DFT results

Compound & Case & Functional & Ground-state partial charge on carbon from Bader analysis [e] & Shift in the QTAIM atomic charge of C from its value in the defect-free crystal [e] \\
\hline
4H-silicon carbide & As_Si–V_Si pair, 4H polytype, charge -3, on the Si site with 4 C at 1.88 to 1.89 Å and the Si site with 4 C at 1.89 to 1.90 Å, atom: C with 2 Si at 1.79 Å and 1 As at 1.82 Å, 1.8 Å from the defect & r²SCAN & -2.07 & 0.66 \\